First-principles data

Silver replacing germanium in GeSb4S7 in P-3m1, trigonal (1 in 4) was studied in r2SCAN+rVV10, where its lattice parameter a equals 3.880 Å, its lattice parameter c equals 21.46 Å, its average nearest-neighbor distance at the 6-coordinate dopant site equals 2.737 Å and its volume change per atom equals -0.681 %.
Within BEEF-vdW, bismuth replacing niobium in PbNbF6 in Fm-3m, cubic (1 in 4) (remark: doubtful: it includes the strain energy of another functional's geometry) is found to have a substitution energy of 1.0 eV.